First-principles data

Ru (space group P63/mmc) (in shear on (11-22) along [-1-123], other stresses relaxed) was studied in DFT-r2SCAN (remark: past the first instability in r2SCAN), where its strain energy at 10.5% shear strain equals 99.7 meV per atom, its strain energy at 12.2% shear strain equals 133.0 meV per atom, its strain energy at 14% shear strain equals 168.8 meV per atom, its strain energy at 15.1% shear strain equals 193.3 meV per atom, its strain energy at 16.3% shear strain equals 218.7 meV per atom and its strain energy at 17.5% shear strain equals 243.7 meV per atom.